First-principles data

Crystal & Symmetry & observed & Functional & Density [g/cm³] & Energy above competing phases [meV/atom] & Cohesive energy [eV/atom] \\
\hline
RhBiTe & Pca21, no. 29 & RhBiTe (pyrite type): density = 10.61 g/cm³ (298 K, X-ray density) & DFT (r2SCAN) & 10.30 & 6 & 3.74 \\